Simulation summary

surface-hydroxylated (0001) α-Al2O3 (areal density of bridging OH = 15.3 nm⁻²), O atom (in CH4AlO; bonded to H and Al; accepting an H bond from O) of the adsorbed product of the step O-AlMe2* + H2O → O-AlMe(OH)* + CH4 (earlier: AlMe3 monomer binds at O-H and loses Me as CH4), 0.73 nm⁻² coverage by HSE06 ΔSCF on r2SCAN+rVV10 geometries (remark: its lab check passed, but had no case like this; the product may have lower forms) => binding energy Eb of the oxygen 1s level with respect to the vacuum level of the surface without adsorbates (calibrated to one measured line) 535.17 eV, ΔEB(O 1s) relative to the substrate line 1.01 eV
amorphous HfO2 surface with OH at an areal density of 6.7 nm⁻², surface O atom (bonded to H and Hf, and to C of the adsorbate; donating an H bond to O; 0.4 Å below the adsorbate-free surface's top heavy atom) beside intact adsorbed MeCHO, 0.84 nm⁻² coverage by PBEsol ΔSCF on r2SCAN+rVV10 geometries (remark: its lab check passed, but had no case like this; one small patch, and a learned potential made the glass; a bond of the surface opens) => binding energy Eb of the oxygen 1s level with respect to the vacuum level of the surface without adsorbates (calibrated to one measured line) 537.49 eV, ΔEB(O 1s) relative to the substrate line 2.98 eV
amorphous SiO2 surface with OH at an areal density of 4.1 nm⁻², surface O atom (bonded to Si, and to C of the adsorbate; 2.1 Å below the adsorbate-free surface's top heavy atom) beside reacted butanal (inserted into a surface Si-O bond), 0.69 nm⁻² coverage by r2SCAN ΔSCF on r2SCAN+rVV10 geometries (remark: its lab check passed, but had no case like this; one small patch, and a learned potential made the glass; the surface is metastable, as it has a lower form; other products may be lower) => binding energy Eb of the oxygen 1s level with respect to the vacuum level of the surface without adsorbates (calibrated to one measured line) 538.21 eV, ΔEB(O 1s) relative to the substrate line 0.00 eV, initial-state contribution to the O 1s core-level shift relative to the substrate peak 0.16 eV, O 1s XPS shift due to final-state effects, measured from the substrate's own peak -0.16 eV